Simulation summary

baddeleyite-type HfO$_2$, tantalum incorporated on the hafnium sublattice, charge -1, spin 1, about C1 symmetry, nucleus: Hf with 7 O at 2.06 to 2.25 Å, 3.39 Å from the atom with the most spin / DD-PBE0 on HSE06 geometries / Voronoi atomic spin population ρ 0.015 electrons
β-Si$_3$N$_4$ in P6$_3$/m, carbon incorporated on the silicon sublattice, charge +1, spin 1/2, about Cs symmetry, nucleus: Si with 4 N at 1.73 to 1.75 Å, 3.35 Å from the atom with the most spin, mean of 2 alike / DD-PBE0 on HSE06 geometries / Voronoi atomic spin population ρ 0.000 electrons
diamond cubic Si, defect pair of substitutional aluminum and substitutional sulfur, charge 0, spin 1/2, about Cs symmetry, nucleus: Si with 4 Si at 2.35 to 2.36 Å, 5.77 Å from the atom with the most spin, mean of 2 alike / HSE06 / Voronoi atomic spin population ρ 0.018 electrons / l = 0 projected spin population in the atom's PAW sphere 0.003 electrons / p contribution to the site's PAW-sphere spin magnetisation 0.005 electrons
zinc-blende SiGe in F-43m, B on Si's site next to a vacancy of Si, an ordered alloy, charge 0, spin 1/2, about Cs symmetry, nucleus: Ge with 3 Si at 2.41 to 2.46 Å, 3.7 Å from the atom with the most spin, mean of 2 alike / HSE06 / Voronoi atomic spin population ρ 0.062 electrons / l = 0 projected spin population in the atom's PAW sphere 0.010 electrons / p contribution to the site's PAW-sphere spin magnetisation 0.025 electrons / integrated d spin density inside the atomic PAW sphere 0.002 electrons